CoPt8 (space group I4/mmm) was studied in DFT (PBEsol) (remark: doubtful: two programs disagree under PBEsol), where its DOS within ~0.2 eV of E_F equals 1.383 states/eV per atom and its maximum spin magnetic moment on a single atom equals 2.112 Bohr magnetons. Sc2PtPd (space group P4/mmm) was studied in SCAN, where its DOS within ~0.2 eV of E_F equals 0.515 states/eV per atom and its average v_F equals 7.428 10⁵ m/s. PtNO2F6 (space group Cmmm) (at 1.5 GPa) was studied in DFT (LDA), where its DOS within ~0.2 eV of E_F equals 0.727 states/eV per atom, its spin polarization near E_F equals -53.88 % and its maximum spin magnetic moment on a single atom equals 0.434 Bohr magnetons. Within hybrid DFT (HSE06), Y3CuGa2Al3 (space group P-62m) is found to have a DOS within ~0.2 eV of E_F of 0.339 states/eV per atom. Within DFT (r2SCAN), MgZr2Ga (space group P4/mmm) is found to have a DOS within ~0.2 eV of E_F of 0.770 states/eV per atom, a direction-averaged Drude plasma frequency of 4.219 eV, an ω_p (basal plane) of 4.732 eV, a ρ_0λ averaged over transport directions of 12.09 10⁻¹⁶ Ω m², a ρ_0λ within the basal plane of 9.701 10⁻¹⁶ Ω m² and a (ρλ)_c of 23.88 10⁻¹⁶ Ω m². ScIrGa2 (space group Cmcm) (uniaxially strained by -1.5% along [010]) was studied in hybrid DFT (HSE06), where its DOS within ~0.2 eV of E_F equals 0.439 states/eV per atom, its E(ε) − E(0) equals 1.633 meV per atom and its σ_uniaxial (tensile > 0) equals -2.294 GPa. HfNb2C2N (space group P3m1) was studied in optB86b-vdW, where its DOS within ~0.2 eV of E_F equals 0.317 states/eV per atom. ScMgAu2 (space group P4/mmm) was studied in DFT (r2SCAN), where its DOS within ~0.2 eV of E_F equals 0.471 states/eV per atom, its direction-averaged Drude plasma frequency equals 6.567 eV, its ω_p (basal plane) equals 6.343 eV, its c-axis unscreened plasma energy equals 6.994 eV, its ρ_0λ averaged over transport directions equals 9.624 10⁻¹⁶ Ω m² and its ρ_0λ within the basal plane equals 10.68 10⁻¹⁶ Ω m². CuSiSO2 (space group Pmc21) (pressurized to 4 GPa) was studied in DFT (PBEsol), where its DOS within ~0.2 eV of E_F equals 0.286 states/eV per atom, its spin polarization near E_F equals -70.77 % and its maximum spin magnetic moment on a single atom equals 0.254 Bohr magnetons. Within DFT (r2SCAN), TaTi2SiC4 (space group P3m1) is found to have a DOS within ~0.2 eV of E_F of 0.268 states/eV per atom. Within HISS, LaPdGe2Si (space group I4mm) (+1% biaxial strain in the (100) plane) is found to have a DOS within ~0.2 eV of E_F of 0.202 states/eV per atom and an average in-plane normal stress (+ tensile, − compressive) of 1.783 GPa. BaLaCuO4 (space group I4mm) (+3% (001) biaxial strain, out-of-plane dimension fixed) was studied in LAK, where its DOS within ~0.2 eV of E_F equals 0.257 states/eV per atom. TaW3Mo4 (space group Pmmm) was studied in hybrid DFT (HSE06), where its DOS within ~0.2 eV of E_F equals 0.422 states/eV per atom. CaAgAl4Ge2 (space group R-3m) was studied in DFT (PBEsol), where its DOS within ~0.2 eV of E_F equals 0.172 states/eV per atom, its polycrystalline shear modulus in the Voigt-Reuss-Hill approximation equals 41.07 GPa, its modulus of elasticity (Hill average) equals 102.8 GPa, its C11 equals 137.7 GPa, its C12 equals 47.99 GPa and its C13 equals 36.17 GPa. Within DFT (r2SCAN), Mg2Nb2Zr (space group I4/mmm) is found to have a DOS within ~0.2 eV of E_F of 0.852 states/eV per atom. BaNiPF (space group P4/nmm) ((001) biaxial strain, ε = -0.8%) was studied in DFT (PBEsol), where its DOS within ~0.2 eV of E_F equals 0.424 states/eV per atom, its E(ε) − E(0) equals 0.838 meV per atom and its average in-plane normal stress (+ tensile, − compressive) equals -0.991 GPa.